{"compound": "AlBN2", "space_group": "P3m1", "system": "+2.4% uniaxial strain along [0001]", "method": "BLYP", "mean electronic dielectric constant ε∞": 4.782, "n∞ (orientational average)": 2.187, "refractive index difference ne − no": 0.036}
{"compound": "V2MoRu3Si3", "space_group": "Amm2", "system": "on the lattice of Ta2MoRu3Si3", "method": "BLYP", "DOS near EF (about ±0.2 eV) [states/eV per atom]": 1.187}
{"compound": "Ni6Li6Zn2SnGe", "space_group": "Fmm2", "method": "PET-OMat-S (machine-learned potential)", "minimum optical phonon frequency ω_min at the Γ point (imaginary modes negative) [cm^-1]": 92.39}
{"compound": "NbW2CN2", "space_group": "P3m1", "system": "at 2 GPa", "method": "SCAN", "calculated VBM–CBM gap [eV]": 0.00}
{"compound": "BaTi2O5", "space_group": "C2/m", "system": "+3% biaxial strain in the (001) plane, other dimensions held", "method": "r2SCAN", "effective mass of electrons [m₀]": 1.00}
{"compound": "Sr2AlTaO6", "space_group": "P4/mmm", "system": "+0.5% biaxial strain in the (001) plane", "method": "PBE", "remark": "doubtful", "effective mass of electrons [m₀]": 0.43}
{"compound": "L12 Pt3In", "space_group": "Pm-3m", "method": "PET-OMat-S (machine-learned potential)", "remark": "without LO-TO splitting", "ω_max(Γ) [cm^-1]": 175}
{"compound": "Al2Cu", "space_group": "P4/mmm", "method": "SCAN", "remark": "doubtful", "average vF [10⁵ m/s]": 10.77}